According to HISS+SOC, the (001) surface of BaCuBSe3 (space group C2/m) (14.1 Å film) has a computed E$_g$ (direct) of 2.176 eV.
At the r²SCAN level, a (010)-oriented ordered PbS$_{0.25}$Se$_{0.25}$Te$_{0.5}$ surface (space group C2/m) (11.0 Å film) shows a computed E$_g$ (direct) of 0.613 eV.
At the HSE level, the (100) surface of Sr$_2$SiO$_4$ (strontium orthosilicate) (space group P2$_1$/m) (10.4 Å film) shows a computed E$_g$ (direct) of 4.663 eV.
According to HSE, a (010)-oriented CdHg$_4$ZnS$_6$ surface (space group Cm) (18.4 Å film) has a computed E$_g$ (direct) of 1.427 eV.
According to HSE, RaCd$_2$P$_2$ (space group P-3m1) has a computed E$_g$ (direct) of 1.204 eV and a hole effective mass (harmonic mean over directions) of 0.197 m0.
According to HSE03, a sheet of HfZr3S8 (space group P2/m) (1 layer) has a computed E$_g$ (direct) of 1.855 eV and a hole effective mass (harmonic mean over directions) of 0.270 m0.
According to HSE12s, CoPS (cobalt phosphosulfide) (space group Pca2$_1$) has a computed E$_g$ (direct) of 2.734 eV.
At the r2SCAN+rVV10 level, a 2D form of ordered W$_{0.5}$Mo$_{0.5}$STe (space group Pm) (1 layer) shows a computed E$_g$ (direct) of 1.448 eV.
At the HSE12s level, a sheet of W2SeTe3 (space group Pmc21) (1 layer) shows a computed E$_g$ (direct) of 1.497 eV.
At the r2SCAN+D4 level, LiBeAs (space group P6$_3$mc) shows a computed E$_g$ (direct) of 2.146 eV.
At the GGA-PBEsol level, a film, in (100) orientation, of CsAgBr$_2$ (about 10 Å thick) shows a computed E$_g$ (direct) of 2.377 eV.
According to HSE, a (001)-oriented ordered Sc$_{0.75}$In$_{0.25}$N surface (space group Pmmn) (12.7 Å film) has a computed E$_g$ (direct) of 0.730 eV.